Calculated properties

In₂Ba₃P₄ (C2/c, #15), Cr_In center
functional: r2SCAN+rVV10 with HSE06 band edges
emission width at 300 K (hole capture at charge -1): 0.33 eV

cotunnite-type calcium hydride (Pnma, #62), Fe_Ca center
functional: r2SCAN with HSE06 band edges
remark: further charges may be stable
emission width at 300 K (electron capture at charge +1): 0.68 eV